- SrY₃Pt₂As₄ (R3m), element: As: r2SCAN meta-GGA average screening-induced shift of the arsenic 3d5/2 level 0.10 eV